Calculated properties

Compound  Space group  Method  Remark  Energy of mixing ΔE_mix (reference states: HfTiGe2O8 and HfTiSi2O8, both in space group Imm2) [meV per atom]
orthorhombic HfTiSiGeO8  Imm2  DFT (PBEsol)  doubtful: the cell and its end members may not have kept one structure  2.025